- alpha-arsenic telluride, P interstitial: HSE06 hybrid DFT (remark: this charge state isn't settled) r_min(P–Te), charge state q = +3 2.44 Å, r_min(P–As), charge state q = -1 2.39 Å
- gaseous Ge(SiMe3)Cl3⁻, doublet, anion of: trichloro(trimethylsilyl)germane: ωB97X-D3(BJ) q_Hirshfeld(Ge) 0.13 e, Hirshfeld charge on the trimethylsilyl ligand -0.13 e, lowest Hirshfeld (stockholder) charge at any one chlorine centre -0.37 e, maximum Hirshfeld atomic charge q_max(Cl) -0.26 e, Hirshfeld spin on Ge 0.50, Hirshfeld spin population on the trimethylsilyl ligand 0.10
- freestanding (001)-oriented tetragonal Hf0.5Zr0.5O2 (P42/nmc) thin film with a thickness of 6 cation layers, indexed on a 3.6 × 3.6 × 5.2 Å cell, Hf and Zr in alternate planes, at +1.5% biaxial strain, bare, held to its symmetry: one-shot HSE06 on r²SCAN+rVV10 orbitals and geometries (remark: this method missed its lab check; keeps its phase only while its symmetry is held; the k-mesh can miss a band edge) ionisation potential from the bulk valence band maximum averaged over the two faces 8.74 eV
- gaseous HSCH: ωB97M-V//ωB97X-D3(BJ) (remark: not checked against measurements) IP_ad 8.66 eV